Computed values

formula & space group & functional & largest local d moment surviving at long times in the paramagnet [μ_B] & maximum short-time (τ = 0) d-shell moment [μ_B] & mass enhancement factor \\
\hline
tetragonal CuNi$_2$Sn & P4/mmm & PBEsol+DMFT & 0.067 & 0.961 & 1.310 \\